Computed values

* titanium dioxide, slab cut parallel to the (100) plane, ~9 Å thick, outermost O replaced by Te: RPBE vacuum work function 4.42 eV
* Au4CaSrO8 (space group I-4): WC (remark: doubtful: it includes the strain energy of another functional's geometry) SrAu2O4–CaAu2O4 mixing energy (I41/a endmembers as reference) 3.121 meV/atom
* NiCu7 (space group Fm-3m), neutral nickel-on-copper antisite (next to 12 Cu), supercell size: 32 atoms, chemical potential limit: Ni-rich: MACE-MPA-0 (machine-learned potential) formation energy E_f 0.07 eV
* TiTa (space group Pm-3m): DFT-LDA average DOS within approximately ±0.4 eV of the Fermi level 1.681 states/eV per atom, mixing enthalpy (reference states: Ta and Ti, both in space group Im-3m) 42.72 meV/atom
* Al2CuNi (space group Cm): optB86b-vdW (remark: doubtful: it includes the strain energy of another functional's geometry) formation enthalpy -0.39 eV/atom
* GaAlNAs (space group P3m1), (11-20) surface, 7.1 Å film: GGA-PBEsol VBM depth below vacuum 5.00 eV
* chalcopyrite copper gallium diselenide(110) slab, thickness t = 6.0 Å: GGA-PBE VBM depth below vacuum 5.33 eV
* Au3Co (space group Pm-3m): GGA-PBEsol (remark: not the ground state) cell volume per atom 15.6 Å³ per atom
* TaHfCo3Ga (space group P-6m2): AM05 average DOS within approximately ±0.4 eV of the Fermi level 1.121 states/eV per atom
* La2O2Bi2SeS3, freestanding sheet: GGA-PBE CBM effective mass 0.12 m₀
* delta-tungsten mononitride (space group P-6m2), neutral oxygen interstitial defect, supercell size: 36 atoms: GGA-PBEsol maximum atomic displacement in the host lattice 0.531 Å
* Ru2CuAl6 (space group C2/m), (100) surface, 12.5 Å film: r²SCAN mean distance to the closest neighbouring atom 2.562 Å, film thickness measured between the outermost atomic centers 11.22 Å, smallest interatomic separation 2.486 Å
* ordered Zr0.5Ti0.5O2(110) slab (space group C2/m), thickness t = 3.7 Å: DFT-LDA (remark: doubtful: it includes the strain energy of another functional's geometry) specific surface energy 0.89 J m⁻²
* ordered In0.5Ga0.5P (space group P3m1), neutral indium vacancy defect, supercell size: 36 atoms: PBE+D3 (remark: doubtful) total spin magnetic moment of the cell 0.232 μ_B, maximum local spin moment 0.089 μ_B
* ordered Mg0.6Zn0.4O(110) slab (space group I4/mmm), thickness t = 6.4 Å: GGA-PBEsol EA 2.99 eV
* SnPb2S2Se(11-20) slab (space group P3m1), thickness t = 8.5 Å: HSE06@PBE VBM depth below vacuum 4.81 eV
* Ni2Pd2PtFe(100) slab (space group C2), thickness t = 6.5 Å: r²SCAN average DOS within approximately ±0.2 eV of the Fermi level 0.867 states/eV per atom, degree of spin polarisation around EF -60.76 %, maximum local spin moment 3.374 μ_B
* cobalt distannide (space group I4/mcm): r²SCAN average DOS within approximately ±0.4 eV of the Fermi level 0.473 states/eV per atom
* NbTiC2 (space group P4/mmm): rev-vdW-DF2 average DOS within approximately ±0.4 eV of the Fermi level 0.302 states/eV per atom
* Hg3Cd3S3TeSe2(10-10) slab (space group P31m), thickness t = 12.8 Å: GGA-PBEsol mean distance to the closest neighbouring atom 2.543 Å, film thickness measured between the outermost atomic centers 11.35 Å, smallest interatomic separation 2.448 Å
* Hg3Cd2Se2Te3 (space group Cm), neutral fluorine interstitial defect, 30-atom supercell, referenced to the pure elements: GGA-PBE formation energy E_f -1.89 eV
* marcasite-type copper diselenide(010) slab, thickness t = 12.2 Å: GGA-PBEsol mean distance to the closest neighbouring atom 2.410 Å, film thickness measured between the outermost atomic centers 10.81 Å, smallest interatomic separation 2.371 Å
* Ni2Zr (space group Fd-3m), substitutional iron impurity at the nickel site, x_Fe = 25%: GGA-PBEsol (remark: doubtful) maximum local spin moment 0.958 μ_B
* ordered Ta0.5Nb0.5Al3(010) slab (space group C2/m), thickness t = 5.8 Å: GGA-PBE vacuum work function 4.38 eV